First-principles data

Calculations on the zirconium nickel phosphide ZrNiP (space group P6_3/mmc) (wavelength: 633, thickness: 10) with r²SCAN yield a chroma C* of 3, a share of sunlight that a flat surface absorbs of 52 %, a share of daylight that a film 10 nm thick passes of 31 % and a width of the hyperbolic range of photon energy of 0.00 eV. Calculations on Re7B3 (space group P63mc) (wavelength: 633, thickness: 10) with r²SCAN yield a chroma C* of 4, a share of sunlight that a flat surface absorbs of 38 %, a share of daylight that a film 10 nm thick passes of 16 % and a width of the hyperbolic range of photon energy of 0.00 eV.